First-principles data

[PET-MAD-S 1.6 (machine-learned potential)] Sr5LaN4 (space group C2/m, #12): shear modulus (Hill average) = 27.39 GPa, Young's modulus (Hill average) = 68.58 GPa, Poisson's ratio (Hill average) = 0.252, longitudinal speed of sound in a polycrystal = 4.323 km/s, transverse speed of sound in a polycrystal = 2.490 km/s, elastic Debye temperature = 286.2 K
[MACE-MPA-0 (machine-learned potential)] NbMnRhAl (space group F-43m): shear modulus (Hill average) = 71.88 GPa, Young's modulus (Hill average) = 189.7 GPa, elastic constant C11 = 233.9 GPa, elastic constant C12 = 146.2 GPa, elastic constant C44 = 100.1 GPa, Poisson's ratio (Hill average) = 0.320
[PET-OMat-S (machine-learned potential)] Cr3NbTi2N6 (space group P3m1, #156): shear modulus (Hill average) = 128.6 GPa, Young's modulus (Hill average) = 325.7 GPa, elastic constant C11 = 416.2 GPa, elastic constant C12 = 142.6 GPa, elastic constant C13 = 156.8 GPa, elastic constant C33 = 351.8 GPa
[EAM (force field)] Fe9CoPt2 (space group C2/m, #12): shear modulus (Hill average) = 87.55 GPa, Young's modulus (Hill average) = 232.0 GPa, Poisson's ratio (Hill average) = 0.325, longitudinal speed of sound in a polycrystal = 5.431 km/s, transverse speed of sound in a polycrystal = 2.767 km/s, elastic Debye temperature = 408.7 K
[DFT (PBEsol)] Rb2CaMgSb2 (space group P-4m2, #115): shear modulus (Hill average) = 11.97 GPa, Young's modulus (Hill average) = 30.22 GPa, elastic constant C11 = 43.80 GPa, elastic constant C12 = 9.36 GPa, elastic constant C13 = 13.27 GPa
[MEAM (force field)] MnFe4 (space group C2/m, #12): shear modulus (Hill average) = 81.11 GPa, Young's modulus (Hill average) = 208.5 GPa, Poisson's ratio (Hill average) = 0.285, longitudinal speed of sound in a polycrystal = 5.876 km/s, transverse speed of sound in a polycrystal = 3.221 km/s, elastic Debye temperature = 469.3 K
[PET-OMat-S (machine-learned potential)] In5AgSeS7 (space group R3m, #160): shear modulus (Hill average) = 18.35 GPa, Young's modulus (Hill average) = 49.81 GPa, elastic constant C11 = 94.22 GPa, elastic constant C12 = 45.94 GPa, elastic constant C13 = 36.31 GPa, elastic constant C33 = 99.35 GPa
[PET-OMat-S (machine-learned potential)] MoTa2Nb4 (space group C2/m, #12): shear modulus (Hill average) = 30.04 GPa, Young's modulus (Hill average) = 85.45 GPa, Poisson's ratio (Hill average) = 0.422, longitudinal speed of sound in a polycrystal = 4.510 km/s, transverse speed of sound in a polycrystal = 1.652 km/s, elastic Debye temperature = 213.6 K
[PET-OMat-S (machine-learned potential)] SmZn2Ge2 (space group I4/mmm, #139) (remark: doubtful: it relaxed to a cell whose proportions differ from the given one's by over 8%): shear modulus (Hill average) = 15.48 GPa, Young's modulus (Hill average) = 43.48 GPa, elastic constant C11 = 134.2 GPa, elastic constant C12 = 41.18 GPa, elastic constant C13 = 57.26 GPa, elastic constant C33 = 105.3 GPa
[PET-MAD-S 1.6 (machine-learned potential)] RbYO2 (space group P6_3/mmc, #194), at 10 GPa: shear modulus (Hill average) = 54.63 GPa, Young's modulus (Hill average) = 142.5 GPa, elastic constant C11 = 225.5 GPa, elastic constant C12 = 85.21 GPa, elastic constant C13 = 72.24 GPa, elastic constant C33 = 187.2 GPa
[SevenNet-l3i5 (machine-learned potential)] YMn2B6 (space group Immm): shear modulus (Hill average) = 114.5 GPa, Young's modulus (Hill average) = 292.1 GPa, Poisson's ratio (Hill average) = 0.275, longitudinal speed of sound in a polycrystal = 8.352 km/s, transverse speed of sound in a polycrystal = 4.649 km/s, elastic Debye temperature = 736.1 K
[SevenNet-0 (machine-learned potential)] MgTlO6Br (space group P312, #149), on the lattice of MgTlO6I: shear modulus (Hill average) = 22.41 GPa, Young's modulus (Hill average) = 62.26 GPa, elastic constant C11 = 163.0 GPa, elastic constant C12 = 87.68 GPa, elastic constant C13 = 57.45 GPa, elastic constant C33 = 125.1 GPa
[DFT (PBEsol)] KLaO2 (space group P6_3/mmc, #194), at 10 GPa: shear modulus (Hill average) = 45.32 GPa, Young's modulus (Hill average) = 120.0 GPa, elastic constant C11 = 210.4 GPa, elastic constant C12 = 101.0 GPa, elastic constant C13 = 72.89 GPa
[MACE-MPA-0 (machine-learned potential)] NbWMn4 (space group P-3m1, #164): shear modulus (Hill average) = 73.39 GPa, Young's modulus (Hill average) = 197.2 GPa, elastic constant C11 = 317.4 GPa, elastic constant C12 = 159.6 GPa, elastic constant C13 = 157.8 GPa, elastic constant C33 = 304.7 GPa
[MACE-MPA-0 (machine-learned potential)] PtCo3Pd (space group Imm2, #44): shear modulus (Hill average) = 92.93 GPa, Young's modulus (Hill average) = 241.9 GPa, Poisson's ratio (Hill average) = 0.302, longitudinal speed of sound in a polycrystal = 5.183 km/s, transverse speed of sound in a polycrystal = 2.763 km/s, elastic Debye temperature = 390.3 K
[MACE-MPA-0 (machine-learned potential)] Y5FeAg4 (space group P4/mmm, #123): shear modulus (Hill average) = 31.01 GPa, Young's modulus (Hill average) = 79.98 GPa, elastic constant C11 = 102.6 GPa, elastic constant C12 = 39.91 GPa, elastic constant C13 = 47.19 GPa, elastic constant C33 = 96.90 GPa
[PET-MAD-S 1.6 (machine-learned potential)] Al5N2PAs2 (space group Imm2, #44): shear modulus (Hill average) = 59.99 GPa, Young's modulus (Hill average) = 150.8 GPa, Poisson's ratio (Hill average) = 0.257, Vickers hardness (empirical estimate) = 9.058 GPa, longitudinal speed of sound in a polycrystal = 7.279 km/s, transverse speed of sound in a polycrystal = 4.161 km/s
[MACE-MPA-0 (machine-learned potential)] K2NbRuO6 (space group Fm-3m, #225): shear modulus (Hill average) = 82.08 GPa, Young's modulus (Hill average) = 209.7 GPa, elastic constant C11 = 308.7 GPa, elastic constant C12 = 80.84 GPa, elastic constant C44 = 65.76 GPa, Poisson's ratio (Hill average) = 0.277
[EAM (force field)] WTiPt2 (space group Cmmm, #65): shear modulus (Hill average) = 28.98 GPa, Young's modulus (Hill average) = 81.96 GPa, Poisson's ratio (Hill average) = 0.414, longitudinal speed of sound in a polycrystal = 3.537 km/s, transverse speed of sound in a polycrystal = 1.355 km/s, elastic Debye temperature = 180.3 K
[PET-OMat-S (machine-learned potential)] BaCd2Pd (space group Cmcm): shear modulus (Hill average) = 18.13 GPa, Young's modulus (Hill average) = 45.72 GPa, Poisson's ratio (Hill average) = 0.261, longitudinal speed of sound in a polycrystal = 2.811 km/s, transverse speed of sound in a polycrystal = 1.598 km/s, elastic Debye temperature = 175.4 K
[DFT (r2SCAN)] MgHg3S2Se2 (space group R3m, #160): shear modulus (Hill average) = 15.10 GPa, Young's modulus (Hill average) = 41.42 GPa, elastic constant C11 = 78.33 GPa, elastic constant C12 = 42.68 GPa, elastic constant C13 = 38.69 GPa, elastic constant C33 = 86.00 GPa
[MACE-MPA-0 (machine-learned potential)] Ti2Ni5 (space group R-3m, #166): shear modulus (Hill average) = 42.32 GPa, Young's modulus (Hill average) = 117.0 GPa, elastic constant C11 = 246.9 GPa, elastic constant C12 = 111.3 GPa, elastic constant C13 = 110.6 GPa, elastic constant C33 = 351.7 GPa
[MACE-MPA-0 (machine-learned potential)] Fe4Sb5O13 (space group P-1, #2) (remark: not the ground state): shear modulus (Hill average) = 21.99 GPa, Young's modulus (Hill average) = 54.40 GPa, Poisson's ratio (Hill average) = 0.237, longitudinal speed of sound in a polycrystal = 3.563 km/s, transverse speed of sound in a polycrystal = 2.092 km/s, elastic Debye temperature = 276.1 K
[PET-MAD-S 1.6 (machine-learned potential)] CdHgTiSe4 (space group I-4, #82): shear modulus (Hill average) = 12.97 GPa, Young's modulus (Hill average) = 33.72 GPa, elastic constant C11 = 41.57 GPa, elastic constant C12 = 24.66 GPa, elastic constant C13 = 21.31 GPa, elastic constant C33 = 36.66 GPa